vdW-DF predicts that Heusler NbRu2Al has a density of states within about 0.4 eV of the Fermi level of 0.125 states/eV per atom.
SCAN gives a neutral Ge-on-Ga antisite in Ca5GaGe2 [I4/mcm] (32-atom cell) (remark: doubtful: the average over energy may be far from the value at the Fermi level itself, and can even change the other way) a density of states within about 0.4 eV of the Fermi level of 0.542 states/eV per atom.
HISS gives an aluminum atom occupying a silicon lattice site in SrCu3Si2 [P6_3/mmc, hexagonal] (1 out of 12) a density of states within about 0.4 eV of the Fermi level of 0.306 states/eV per atom.
r²SCAN gives a silver atom occupying a gold lattice site (site 2 of 3) in Sr2Au4ZnAl3 [P-4m2, tetragonal] (5% Ag doping) a density of states within about 0.4 eV of the Fermi level of 0.461 states/eV per atom.
MS-PBEl gives a neutral yttrium-on-aluminum antisite (5-fold site) in Y2PdAuAl4 [Amm2, orthorhombic] (simulation box of 32 atoms) a density of states within about 0.4 eV of the Fermi level of 0.352 states/eV per atom.
LDA gives Ta substituting for Sc (site 1 of 2) in Sc4InSnC2 [P-6m2] (1 in 16) a density of states within about 0.4 eV of the Fermi level of 0.505 states/eV per atom.
r²SCAN predicts that Sn2SiGeTe6 [P31m] has a density of states within about 0.4 eV of the Fermi level of 0.329 states/eV per atom.
r²SCAN predicts that the neutral oxygen interstitial in ScZr2InN [P4/mmm, tetragonal] (simulation box of 30 atoms) has a density of states within about 0.4 eV of the Fermi level of 0.571 states/eV per atom.
r²SCAN predicts that a neutral palladium vacancy in CoPdSi [P4/nmm, tetragonal] (simulation box of 24 atoms) has a density of states within about 0.4 eV of the Fermi level of 0.831 states/eV per atom.
HSE predicts that an aluminum atom occupying a germanium lattice site (site 2 of 4) in Zr2CuGe4 [Cmcm, orthorhombic] (6.25% Al doping) has a density of states within about 0.4 eV of the Fermi level of 0.275 states/eV per atom.
LDA predicts that In substituting for Ta in TaS2 [R-3m] (1 in 8) has a density of states within about 0.4 eV of the Fermi level of 0.424 states/eV per atom.
r²SCAN gives Sr2MnPt3Si4 [C222, orthorhombic] a density of states within about 0.4 eV of the Fermi level of 0.425 states/eV per atom, a spin polarisation near the Fermi level of 1.66 % and a largest spin moment on one atom of 3.671 μB.